Simulation summary

Within rev-vdW-DF2, cyclo[CCH2CH2CH(O)CHCH2CH2CH] adsorbed on Rh(111) is found to have a shortest O-Rh distance (adsorbate O, surface Rh) of 1.98 Å, a shortest C-Rh distance (adsorbate C, surface Rh) of 2.02 Å, a shortest H-Rh distance (adsorbate H, surface Rh) of 1.80 Å, an intra-adsorbate O–C bond length of 1.41 Å, a longest C-C bond length in the adsorbate of 1.54 Å and an intra-adsorbate C–H bond length of 1.18 Å.